{"formula": "W₃MoSe₈", "sg": "#187", "case": "W monovacancy, site 1a at 0 0 0, in the growth that favours it most", "xc": "r2SCAN+rVV10 with HSE06 band edges", "remark": "further charges may be stable", "ΔE_f(q = +1) with the Fermi energy at the VBM [eV]": 3.34, "ΔE_f(q = 0) with the Fermi energy at the VBM [eV]": 3.45, "ΔE_f(q = -1) with the Fermi energy at the VBM [eV]": 3.99, "ΔE_f(q = -2) with the Fermi energy at the VBM [eV]": 4.75}